Simulation summary

Within r2SCAN meta-GGA, CaCrCuAs2 (I-4m2) is found to have a λ at the reflectance dip of 430 nm and a R_min at the reflectivity dip of 33 %.
Within r2SCAN meta-GGA, YMg2Au4Zn (R-3m) is found to have an interband imaginary permittivity ε″ at 3 eV of 9.6 and an interband imaginary permittivity ε″ at 5 eV of 4.6.